r2SCAN run on CaMgSi (calcium magnesium silicide) (F-43m) finished: density = 2.01 g/cm^3, energy above the lowest-energy combination of other phases = 91 meV per atom, cohesive energy Ec = 3.23 eV/atom
r2SCAN+rVV10 run on CoIr2S5 (Pmn21) finished: density = 7.62 g/cm^3, energy above the lowest-energy combination of other phases = 57 meV per atom, cohesive energy Ec = 4.93 eV/atom, DOS(EF) = 0.18 per eV per atom
r2SCAN run on Fe4Ni3PtSi16 (P-4m2) finished: elastic shear modulus = 61 GPa, elastic modulus = 165 GPa
r2SCAN run on FeCo5Al6As2 (Cm) finished: net magnetic moment μ = 0.00 μ_B/atom
r2SCAN run on Ge2NbO6 (P21/c) finished: formation energy = -2.10 eV/atom
r2SCAN run on TaMn (R-3m) finished: net magnetic moment μ = 0.00 μ_B/atom
r2SCAN run on Mg2Ta2O5 (P-1) finished: average volume per atom = 11.2 Å³ per atom
HSE06 run on Sr2HfGeO6 (I4122) finished: computed band gap Eg = 4.42 eV
r2SCAN run on BaMnRuH6 (Cc) finished: incompressibility = 54 GPa
r2SCAN run on Ti9Mo3Al4 (Pmm2) finished: incompressibility = 138 GPa
r2SCAN run on ScIr2 (P63/mmc) finished: density = 14.35 g/cm^3, energy above the lowest-energy combination of other phases = 21 meV per atom, cohesive energy Ec = 6.92 eV/atom, DOS(EF) = 0.34 per eV per atom
r2SCAN+U run on Cu2TiO4 (C2/m) finished: formation energy = -1.70 eV/atom